| crystal | symmetry | theory | remark | result |
|---|---|---|---|---|
| monoclinic Sr2YUO6 | No. 14 | r2SCAN+U | - | average electron effective mass 2.20 m0 |
| tetragonal ScAu3 | No. 139 | r²SCAN | - | modulus of rigidity (G) 37.9 GPa; Young's modulus (Y) 104 GPa; transverse contraction ratio 0.37; calculated density 14.7 g/cm^3; B 135 GPa; universal anisotropic index 1.3 |
| orthorhombic Ba3Bi2F | No. 63 | r2SCAN+rVV10 | - | calculated E_g (with SOC) 0.00 eV |
| orthorhombic Nb2Co2Ga | No. 71 | r²SCAN | - | CIELAB lightness L* 79; CIELAB a* (+ red, − green) -1; CIELAB b* 1; CIE 1976 a,b chroma 1 |
| BaLa2Cr2TiO9 | Cmmm | r2SCAN + SOC | - | orbital magnetic moment of chromium with spins along the b axis -0.023 Bohr magnetons; orbital moment per Cr atom (M ∥ c) -0.023 Bohr magnetons |
| MnRuRhAl | F-43m | r²SCAN | - | ratio of absorption cross-section to particle volume for a small sphere suspended in water at wavelengths of 400 to 700 nm 12 μm²/μm³; ratio of absorption cross-section to particle volume for a small sphere suspended in water at wavelengths of 700 to 1350 nm 4.0 μm²/μm³ |
| cubic AgSc5Se8 | No. 216 | HSE06 | - | calculated band-gap energy 2.08 eV |
| Rb2PtF8 | C2/m | r²SCAN | - | ⟨V_Bader⟩(Rb) 26.2 Å³; ⟨V_Bader⟩(Pt) 11.3 Å³; ⟨V_Bader⟩(F) 16.7 Å³ |
| rhombohedral Mn3PaSe6 | No. 146 | r²SCAN | - | plasma energy 1.37 eV; RMS Fermi velocity 2.10 ×10⁵ m/s; ρ_0 × λ 59.5 ×10⁻¹⁶ Ω m²; ħω_p,min 1.37 eV; largest intraband plasma frequency 1.39 eV; ρ_0λ along the best axis 56.2 ×10⁻¹⁶ Ω m² |
| tetragonal BaTiPdAs2 | No. 119 | r²SCAN | - | bulk/shear modulus ratio 2.25; longitudinal sound velocity 4.06 km/s; shear sound velocity 2.15 km/s; mean sound velocity v_m 2.40 km/s; T_Debye 251 K; κ_L,min 0.57 W/m-K |
| MgPdZn | Imma | r²SCAN | metallic, and in good metals electrons carry most of the heat | bulk/shear modulus ratio 2.23; longitudinal sound velocity 5.03 km/s; shear sound velocity 2.66 km/s; mean sound velocity v_m 2.98 km/s; T_Debye 351 K; κ_L,min 0.90 W/m-K |
| YHf4Ir5 | P4/mmm | r²SCAN | - | ratio of absorption cross-section to particle volume for a small sphere suspended in water at wavelengths of 400 to 700 nm 17 μm²/μm³; ratio of absorption cross-section to particle volume for a small sphere suspended in water at wavelengths of 700 to 1350 nm 6.5 μm²/μm³ |
| rhombohedral Sc3Co7Ni2 | No. 166 | r²SCAN | - | Ni-site V_zz 0.24 ×10²¹ V/m²; nickel electric field gradient (EFG) asymmetry parameter 0.00; magnitude of the Ni quadrupole coupling constant 0.955 MHz; highest nuclear quadrupole resonance frequency of nickel 0.477 MHz |
| triclinic LuSe2Br2 | No. 2 | r2SCAN+rVV10 | - | formation energy per atom -1.37 eV per atom |
| MnPt9In2 | P4/mmm | r²SCAN | - | Mn-site V_zz -0.39 ×10²¹ V/m²; manganese electric field gradient (EFG) asymmetry parameter 0.00; magnitude of the Mn quadrupole coupling constant 3.07 MHz; highest nuclear quadrupole resonance frequency of manganese 0.922 MHz; In-site V_zz 0.59 ×10²¹ V/m²; indium electric field gradient (EFG) asymmetry parameter 0.00 |
| monoclinic KFeSeS | No. 5 | r2SCAN+rVV10 | - | number of 3p electrons per potassium atom in filled states 6.0; DOS-weighted average of E − E_VBM over occupied K 3p states -13.70 eV; number of 3d electrons per iron atom in filled states 6.3; DOS-weighted average of E − E_VBM over occupied Fe 3d states -3.67 eV; number of 4p electrons per selenium atom in filled states 4.9; DOS-weighted average of E − E_VBM over occupied Se 4p states -2.33 eV |